Relaxed structures from a DFT study of Ni substituting for Ru at the coincidence interface of RuAl(110) with Ti-terminated TiN(111)

They can include metastable forms and reference structures, such as a clean host or a free molecule. Learned potentials proposed many of the starting structures, and made any amorphous part.

A periodic cell (Al78N63NiRu77Ti84), relaxed in r2SCAN with the first 68 atoms held:
303
Lattice="-2.9827 8.4365 0 -17.8964 -4.2182 0 0.049 0.2962 22.4024" pbc="T T T"
N -12.57 -0.913 18.349
N -15.535 -0.338 18.343
N -14.607 4.693 18.337
N -14.542 -3.151 18.364
N -17.485 -2.55 18.403
N -9.612 -1.518 18.416
N -18.515 0.248 18.357
N -7.617 0.705 18.439
N -10.617 1.309 18.4
N -13.598 1.882 18.378
N -16.556 2.457 18.387
N -19.497 3.048 18.406
N -8.658 3.514 18.415
N -11.647 4.104 18.364
N -3.623 5.074 18.389
N -6.622 5.694 18.447
N -4.571 7.875 18.431
N -4.587 0.071 18.464
N -2.596 2.283 18.455
N -5.631 2.909 18.454
N -9.627 6.313 18.472
Ti -12.896 -2.577 19.523
Ti -15.791 -1.997 19.533
Ti -11.995 2.434 19.497
Ti -0.883 2.808 19.515
Ti -14.958 3.036 19.514
Ti -12.997 5.222 19.54
Ti -4.922 6.165 19.546
Ti -7.98 -0.923 19.558
Ti -10.929 -0.317 19.562
Ti -13.887 0.222 19.587
Ti -2.849 0.608 19.623
Ti -16.855 0.752 19.596
Ti -5.904 1.201 19.615
Ti -8.972 1.828 19.593
Ti -3.946 3.429 19.582
Ti -17.883 3.623 19.553
Ti -7.011 4.033 19.61
Ti -10.038 4.619 19.611
Ti -1.94 5.539 19.564
Ti -7.95 6.827 19.589
Ti -2.895 8.449 19.572
Ru -15.34 4.634 21.64
Ru -18.453 4.808 21.649
Ru -12.335 0.42 21.672
Ru -9.36 0.365 21.673
Ru -15.378 0.53 21.69
Ru -18.414 0.641 21.697
Ru -0.652 0.641 21.748
Ru -12.19 4.625 21.726
Ru -3.452 4.836 21.716
Ru -6.486 0.363 21.788
Ru -9.165 4.659 21.817
Ru -6.302 4.822 21.774
Al -10.859 -1.746 21.929
Al -13.932 -1.593 21.899
Al -17.003 -1.483 21.92
Ru -3.638 0.549 21.852
Al -13.752 2.548 21.922
Al -10.732 2.527 21.921
Al -16.845 2.63 21.941
Al -7.798 2.546 21.99
Al -4.996 2.647 22.024
Al -2.088 2.718 21.974
Al -19.919 2.755 21.967
Al -10.791 6.669 22.092
Al -4.99 6.977 22.1
Al -7.888 6.814 22.215
Al -16.955 -3.954 1.534
Ru -15.447 -1.882 1.535
Ru -12.424 -1.937 1.527
Al -16.936 0.244 1.508
Al -13.912 0.186 1.488
Al -10.907 0.155 1.509
Ru -15.399 2.306 1.542
Al -16.918 4.433 1.489
Al -13.888 4.379 1.507
Al -2.032 4.481 1.545
Ru -9.43 -1.964 1.6
Ru -18.444 -1.843 1.588
Al -7.958 0.172 1.603
Al -2.046 0.267 1.625
Ru -12.386 2.272 1.558
Ru -9.415 2.276 1.598
Ru -6.464 2.309 1.646
Ru -18.426 2.359 1.561
Ru -3.511 2.353 1.634
Al -10.886 4.364 1.603
Al -4.968 4.45 1.624
Ru -3.509 6.597 1.639
Al -5.015 0.216 1.676
Al -7.905 4.402 1.667
Ru -9.441 6.489 1.736
Ru -6.461 6.563 1.741
Al -13.924 -1.91 3.646
Ru -18.419 0.219 3.649
Ru -15.423 0.204 3.608
Ru -12.426 0.19 3.607
Ru -18.405 4.433 3.633
Ru -15.415 4.413 3.618
Al -16.921 -1.896 3.68
Al -10.936 -1.918 3.684
Ru -9.442 0.19 3.677
Ru -6.474 0.199 3.743
Ru -0.511 0.226 3.697
Al -19.895 2.33 3.724
Al -16.917 2.317 3.661
Al -13.916 2.305 3.66
Al -10.926 2.302 3.707
Al -2.011 2.325 3.743
Ru -12.43 4.406 3.669
Ru -9.444 4.406 3.739
Ru -3.487 4.44 3.712
Ru -3.495 0.218 3.756
Al -7.957 2.308 3.766
Al -4.982 2.322 3.782
Ru -6.457 4.428 3.753
Al -10.956 6.519 3.782
Al -7.961 6.53 3.84
Al -4.966 6.545 3.812
Al -16.918 0.187 5.711
Al -13.923 0.202 5.678
Al -10.942 0.215 5.709
Al -16.906 4.413 5.732
Ru -18.394 -1.93 5.821
Ru -15.41 -1.923 5.76
Ru -12.423 -1.9 5.766
Al -7.965 0.219 5.817
Al -1.988 0.192 5.841
Ru -18.398 2.292 5.806
Ru -15.43 2.307 5.761
Ru -12.443 2.327 5.779
Al -19.877 4.407 5.775
Al -13.929 4.43 5.75
Al -10.962 4.434 5.811
Al -1.992 4.402 5.797
Ru -9.459 -1.864 5.857
Al -4.987 0.207 5.872
Ru -9.463 2.303 5.872
Ru -6.478 2.319 5.896
Ru -3.484 2.3 5.883
Al -7.977 4.427 5.855
Al -4.972 4.416 5.853
Ru -9.474 6.546 5.902
Ru -6.468 6.529 5.909
Ru -3.468 6.514 5.87
Al -13.879 -1.92 7.833
Ru -15.411 0.167 7.779
Ru -12.396 0.241 7.778
Al -13.975 2.327 7.845
Al -16.855 -1.969 7.891
Al -10.949 -1.883 7.905
Ru -18.373 0.135 7.881
Ru -0.463 0.141 7.929
Ni -9.471 0.267 7.881
Al -16.914 2.276 7.893
Al -11.009 2.385 7.907
Ru -18.374 4.378 7.881
Ru -15.424 4.417 7.863
Ru -12.475 4.471 7.915
Ru -6.532 0.234 7.985
Ru -3.473 0.182 7.985
Al -19.855 2.249 7.973
Al -4.983 2.299 8.025
Al -1.954 2.251 7.981
Al -7.999 2.36 7.998
Ru -6.491 4.435 7.969
Ru -3.466 4.374 7.955
Ru -9.5 4.451 7.963
Al -4.956 6.496 8.007
Al -10.98 6.571 7.999
Al -7.989 6.552 8.02
Al -13.927 0.207 9.694
Al -16.837 0.045 9.823
Al -11.017 0.339 9.796
Al -19.747 4.309 9.942
Al -1.923 4.277 9.95
Al -16.832 4.376 9.892
Al -14.034 4.468 9.917
Al -1.856 0.08 9.996
Al -4.944 0.192 10.013
Al -8.014 0.332 9.981
Al -5.009 4.401 9.975
Al -11.102 4.495 9.991
Al -8.084 4.483 9.994
Ru -15.206 -1.963 10.062
Ru -12.355 -1.779 10.113
Ru -15.522 2.2 10.141
Ru -12.65 2.357 10.086
Ru -18.206 -2.048 10.17
Ru -9.495 -1.766 10.196
Ru -18.379 2.191 10.2
Ru -9.645 2.377 10.159
Ru -3.427 6.388 10.219
Ru -6.468 6.509 10.224
Ru -9.515 6.606 10.24
Ru -3.396 2.227 10.268
Ru -6.527 2.389 10.264
Ti -12.954 -2.577 12.298
Ti -16.005 -1.985 12.29
Ti -13.892 0.236 12.32
Ti -11.8 2.443 12.304
Ti -1.041 2.828 12.343
Ti -14.827 3.027 12.303
Ti -17.896 3.632 12.333
Ti -12.863 5.24 12.307
Ti -2 5.738 12.347
Ti -4.982 6.305 12.318
Ti -7.946 6.834 12.328
Ti -7.913 -1.062 12.357
Ti -10.875 -0.442 12.352
Ti -3.062 0.619 12.379
Ti -16.916 0.898 12.367
Ti -5.952 1.204 12.392
Ti -8.831 1.84 12.369
Ti -3.95 3.437 12.362
Ti -6.876 4.027 12.407
Ti -9.839 4.624 12.412
Ti -3.06 8.469 12.4
N -14.269 -1.446 13.449
N -12.21 0.747 13.437
N -16.26 -3.659 13.46
N -11.238 -2.078 13.467
N -17.266 -0.815 13.484
N -9.238 0.143 13.489
N -1.369 1.172 13.512
N -15.215 1.366 13.467
N -18.214 1.985 13.526
N -10.188 2.955 13.542
N -13.178 3.547 13.489
N -2.337 4.011 13.508
N -16.207 4.152 13.455
N -5.278 4.601 13.529
N -8.237 5.176 13.537
N -11.217 5.749 13.508
N -6.282 -0.464 13.562
N -4.308 1.773 13.552
N -7.227 2.367 13.578
N -3.323 6.81 13.558
N -6.302 7.396 13.572
Ti -14.587 -3.131 14.642
Ti -17.563 -2.518 14.687
Ti -9.573 -1.54 14.693
Ti -12.572 -0.926 14.669
Ti -15.572 -0.318 14.667
Ti -18.567 0.305 14.701
Ti -7.613 0.68 14.742
Ti -10.566 1.279 14.687
Ti -13.54 1.866 14.653
Ti -2.642 2.299 14.722
Ti -16.533 2.496 14.676
Ti -19.525 3.118 14.707
Ti -11.566 4.099 14.72
Ti -14.564 4.706 14.666
Ti -3.639 5.136 14.716
Ti -6.614 5.712 14.726
Ti -9.576 6.298 14.731
Ti -4.632 7.933 14.748
Ti -4.642 0.086 14.769
Ti -5.604 2.896 14.761
Ti -8.571 3.501 14.764
N -12.905 -2.603 15.905
N -15.883 -2.002 15.921
N -10.92 -0.389 15.93
N -13.901 0.209 15.907
N -16.879 0.809 15.927
N -11.911 2.416 15.93
N -14.893 3.017 15.913
N -17.873 3.628 15.931
N -12.908 5.238 15.932
N -7.933 -0.989 15.978
N -2.971 0.625 15.993
N -5.948 1.226 16.007
N -8.928 1.822 15.976
N -0.976 2.825 15.955
N -3.962 3.432 15.983
N -6.943 4.044 15.999
N -9.925 4.643 15.979
N -1.97 5.639 15.957
N -4.956 6.251 15.988
N -7.935 6.851 16.005
N -2.964 8.453 15.96
Ti -14.212 -1.464 17.143
Ti -13.266 3.558 17.148
Ti -11.24 -2.057 17.169
Ti -17.205 -0.875 17.168
Ti -6.282 -0.449 17.241
Ti -9.281 0.165 17.213
Ti -12.26 0.76 17.181
Ti -1.29 1.141 17.228
Ti -15.221 1.346 17.189
Ti -18.196 1.923 17.198
Ti -7.271 2.356 17.24
Ti -10.272 2.963 17.188
Ti -2.312 3.942 17.208
Ti -16.23 4.164 17.154
Ti -5.304 4.565 17.238
Ti -19.193 4.76 17.193
Ti -11.268 5.781 17.222
Ti -3.269 6.755 17.213
Ti -6.265 7.379 17.247
Ti -4.267 1.754 17.271
Ti -8.296 5.194 17.258

A periodic cell (Al78N63NiRu77Ti84), relaxed in r2SCAN with the first 68 atoms held:
303
Lattice="-2.9827 8.4365 0 -17.8964 -4.2182 0 0.049 0.2962 22.4024" pbc="T T T"
N -12.57 -0.913 18.349
N -15.535 -0.338 18.343
N -14.607 4.693 18.337
N -14.542 -3.151 18.364
N -17.485 -2.55 18.403
N -9.612 -1.518 18.416
N -18.515 0.248 18.357
N -7.617 0.705 18.439
N -10.617 1.309 18.4
N -13.598 1.882 18.378
N -16.556 2.457 18.387
N -19.497 3.048 18.406
N -8.658 3.514 18.415
N -11.647 4.104 18.364
N -3.623 5.074 18.389
N -6.622 5.694 18.447
N -4.571 7.875 18.431
N -4.587 0.071 18.464
N -2.596 2.283 18.455
N -5.631 2.909 18.454
N -9.627 6.313 18.472
Ti -12.896 -2.577 19.523
Ti -15.791 -1.997 19.533
Ti -11.995 2.434 19.497
Ti -0.883 2.808 19.515
Ti -14.958 3.036 19.514
Ti -12.997 5.222 19.54
Ti -4.922 6.165 19.546
Ti -7.98 -0.923 19.558
Ti -10.929 -0.317 19.562
Ti -13.887 0.222 19.587
Ti -2.849 0.608 19.623
Ti -16.855 0.752 19.596
Ti -5.904 1.201 19.615
Ti -8.972 1.828 19.593
Ti -3.946 3.429 19.582
Ti -17.883 3.623 19.553
Ti -7.011 4.033 19.61
Ti -10.038 4.619 19.611
Ti -1.94 5.539 19.564
Ti -7.95 6.827 19.589
Ti -2.895 8.449 19.572
Ru -15.34 4.634 21.64
Ru -18.453 4.808 21.649
Ru -12.335 0.42 21.672
Ru -9.36 0.365 21.673
Ru -15.378 0.53 21.69
Ru -18.414 0.641 21.697
Ru -0.652 0.641 21.748
Ru -12.19 4.625 21.726
Ru -3.452 4.836 21.716
Ru -6.486 0.363 21.788
Ru -9.165 4.659 21.817
Ru -6.302 4.822 21.774
Al -10.859 -1.746 21.929
Al -13.932 -1.593 21.899
Al -17.003 -1.483 21.92
Ru -3.638 0.549 21.852
Al -13.752 2.548 21.922
Al -10.732 2.527 21.921
Al -16.845 2.63 21.941
Al -7.798 2.546 21.99
Al -4.996 2.647 22.024
Al -2.088 2.718 21.974
Al -19.919 2.755 21.967
Al -10.791 6.669 22.092
Al -4.99 6.977 22.1
Al -7.888 6.814 22.215
Al -16.954 -3.951 1.535
Ru -15.447 -1.878 1.535
Ru -12.423 -1.934 1.527
Al -16.934 0.247 1.508
Al -13.908 0.188 1.493
Al -10.909 0.158 1.505
Ru -15.398 2.309 1.542
Al -16.918 4.436 1.489
Al -13.888 4.381 1.505
Al -2.032 4.485 1.544
Ru -9.429 -1.961 1.603
Ru -18.444 -1.84 1.588
Al -7.955 0.177 1.602
Al -2.044 0.269 1.622
Ru -12.385 2.273 1.556
Ru -9.414 2.282 1.602
Ru -6.463 2.313 1.645
Ru -18.426 2.363 1.561
Ru -3.511 2.356 1.635
Al -10.883 4.368 1.601
Al -4.969 4.453 1.626
Ru -3.508 6.601 1.639
Al -5.017 0.22 1.678
Al -7.902 4.407 1.668
Ru -9.441 6.496 1.733
Ru -6.46 6.566 1.741
Al -13.922 -1.902 3.646
Ru -18.418 0.226 3.646
Ru -15.421 0.21 3.609
Ru -12.418 0.198 3.616
Ru -18.403 4.44 3.635
Ru -15.413 4.419 3.619
Al -16.92 -1.889 3.68
Al -10.936 -1.913 3.685
Ru -9.447 0.197 3.668
Ru -6.475 0.207 3.749
Ru -3.49 0.226 3.749
Ru -0.51 0.232 3.695
Al -19.894 2.337 3.724
Al -16.916 2.323 3.66
Al -13.915 2.309 3.659
Al -10.922 2.312 3.708
Al -2.01 2.333 3.745
Ru -12.428 4.409 3.665
Ru -9.44 4.419 3.737
Ru -3.487 4.447 3.711
Al -7.951 2.316 3.767
Al -4.983 2.327 3.786
Ru -6.456 4.43 3.758
Al -10.952 6.528 3.782
Al -7.957 6.539 3.839
Al -4.967 6.549 3.812
Al -16.919 0.197 5.707
Al -13.922 0.213 5.682
Al -10.924 0.228 5.736
Al -16.904 4.423 5.735
Al -13.93 4.438 5.749
Ru -18.392 -1.919 5.822
Ru -15.407 -1.912 5.759
Ru -12.424 -1.891 5.766
Ru -9.455 -1.877 5.84
Al -7.976 0.228 5.806
Al -1.987 0.202 5.837
Ru -18.397 2.302 5.804
Ru -15.428 2.317 5.76
Ru -12.441 2.339 5.778
Ru -9.453 2.346 5.85
Al -19.878 4.416 5.777
Al -1.992 4.411 5.791
Al -10.955 4.45 5.807
Al -4.974 0.218 5.855
Ru -6.475 2.299 5.924
Ru -3.486 2.309 5.886
Al -7.965 4.442 5.86
Al -4.976 4.421 5.856
Ru -6.468 6.542 5.909
Ru -3.467 6.522 5.868
Ru -9.463 6.583 5.918
Al -13.88 -1.904 7.836
Ru -15.419 0.181 7.776
Ru -12.427 0.256 7.784
Al -13.978 2.339 7.847
Al -16.857 -1.957 7.89
Al -10.935 -1.857 7.91
Ru -18.376 0.149 7.876
Ru -0.471 0.156 7.93
Ru -9.42 0.279 7.915
Al -16.915 2.296 7.892
Al -10.99 2.385 7.909
Ru -18.375 4.394 7.881
Ru -15.418 4.438 7.867
Ru -12.469 4.468 7.91
Ni -6.477 0.243 7.966
Ru -3.502 0.197 7.979
Al -19.854 2.27 7.969
Al -4.972 2.321 8.022
Al -1.957 2.265 7.98
Al -8 2.389 8.004
Ru -6.485 4.434 7.98
Ru -3.46 4.394 7.951
Ru -9.503 4.495 7.959
Al -4.958 6.509 8.003
Al -10.98 6.589 7.996
Al -7.97 6.557 8.017
Al -13.938 0.229 9.699
Al -16.843 0.066 9.818
Al -11.02 0.378 9.816
Al -19.749 4.33 9.939
Al -1.922 4.293 9.948
Al -16.834 4.397 9.89
Al -14.029 4.5 9.922
Al -1.863 0.098 9.991
Al -4.921 0.211 10.021
Al -7.977 0.365 9.98
Al -4.988 4.424 9.973
Al -11.102 4.525 9.993
Al -8.093 4.519 9.991
Ru -15.208 -1.942 10.064
Ru -12.354 -1.752 10.128
Ru -15.528 2.221 10.14
Ru -12.661 2.384 10.092
Ru -18.206 -2.03 10.166
Ru -9.475 -1.746 10.232
Ru -18.383 2.21 10.2
Ru -9.63 2.431 10.179
Ru -3.424 6.411 10.216
Ru -6.464 6.52 10.219
Ru -9.496 6.672 10.198
Ru -3.401 2.245 10.259
Ru -6.502 2.414 10.253
Ti -12.954 -2.582 12.298
Ti -16.006 -1.988 12.292
Ti -7.931 -1.065 12.348
Ti -13.891 0.229 12.324
Ti -11.799 2.436 12.301
Ti -1.044 2.826 12.343
Ti -14.827 3.023 12.303
Ti -17.894 3.629 12.331
Ti -12.867 5.227 12.32
Ti -2.001 5.736 12.349
Ti -4.982 6.302 12.319
Ti -7.946 6.829 12.326
Ti -10.88 -0.459 12.354
Ti -3.063 0.617 12.381
Ti -16.917 0.893 12.367
Ti -5.958 1.188 12.387
Ti -8.839 1.829 12.371
Ti -3.951 3.435 12.366
Ti -6.877 4.014 12.387
Ti -9.843 4.619 12.418
Ti -3.06 8.466 12.399
N -12.212 0.742 13.44
N -11.239 -2.086 13.475
N -14.269 -1.45 13.451
N -17.267 -0.818 13.483
N -9.242 0.133 13.495
N -1.37 1.169 13.511
N -15.216 1.362 13.467
N -4.313 1.768 13.548
N -18.215 1.982 13.525
N -10.189 2.95 13.545
N -13.179 3.54 13.495
N -2.339 4.008 13.508
N -16.208 4.147 13.458
N -5.282 4.596 13.525
N -19.243 4.774 13.459
N -8.237 5.17 13.531
N -11.221 5.746 13.511
N -6.283 -0.472 13.56
N -7.229 2.36 13.569
N -3.323 6.808 13.557
N -6.304 7.392 13.568
Ti -14.588 -3.134 14.642
Ti -17.565 -2.52 14.686
Ti -9.573 -1.547 14.698
Ti -12.573 -0.931 14.673
Ti -15.574 -0.321 14.668
Ti -18.569 0.302 14.701
Ti -7.613 0.675 14.74
Ti -10.568 1.275 14.687
Ti -13.541 1.863 14.655
Ti -2.644 2.296 14.721
Ti -16.534 2.492 14.676
Ti -19.526 3.115 14.707
Ti -11.564 4.093 14.722
Ti -14.568 4.7 14.672
Ti -3.641 5.133 14.716
Ti -6.616 5.706 14.719
Ti -9.578 6.296 14.727
Ti -4.633 7.93 14.747
Ti -4.642 0.083 14.768
Ti -5.607 2.892 14.755
Ti -8.57 3.498 14.76
N -12.906 -2.606 15.907
N -15.884 -2.004 15.922
N -10.921 -0.391 15.933
N -13.902 0.207 15.909
N -16.881 0.807 15.927
N -11.911 2.413 15.932
N -14.894 3.013 15.914
N -17.874 3.625 15.931
N -12.909 5.235 15.935
N -7.933 -0.991 15.978
N -2.972 0.623 15.992
N -5.949 1.224 16.005
N -8.928 1.82 15.976
N -0.977 2.823 15.954
N -3.965 3.43 15.982
N -6.943 4.041 15.997
N -9.925 4.641 15.978
N -1.971 5.638 15.957
N -4.958 6.249 15.987
N -7.935 6.847 16.003
N -2.965 8.451 15.959
Ti -14.213 -1.466 17.144
Ti -13.265 3.557 17.148
Ti -11.241 -2.057 17.171
Ti -17.206 -0.876 17.168
Ti -6.282 -0.45 17.24
Ti -9.281 0.164 17.213
Ti -12.26 0.759 17.182
Ti -1.291 1.14 17.228
Ti -15.222 1.345 17.189
Ti -18.197 1.922 17.198
Ti -7.271 2.355 17.239
Ti -10.272 2.962 17.189
Ti -2.313 3.941 17.208
Ti -16.231 4.162 17.155
Ti -5.304 4.565 17.236
Ti -19.194 4.759 17.193
Ti -11.268 5.78 17.223
Ti -3.27 6.755 17.213
Ti -6.265 7.377 17.246
Ti -4.268 1.753 17.271
Ti -8.296 5.193 17.257
